compound & system & method & remark & min. W-W bond distance [Å] & max. W-W bond distance [Å] & tungsten–carbon bond distance to the adsorbate [Å] & bond distance r(W–W) to the adsorbate [Å] \\
\hline
clean (110) surface of tungsten & surface W atom (bonded to 10 W, and to C and W of the adsorbate; level with the adsorbate-free surface's top heavy atom) beside the adsorbed product of the step W(CO)5* → W(CO)4* + CO* (earlier: W(CO)6 dissociates at its bond to CO), surface coverage 0.88 nm⁻² & r²SCAN+rVV10 & the product may have lower forms & 2.64 & 3.45 & 2.16 & 2.69 \\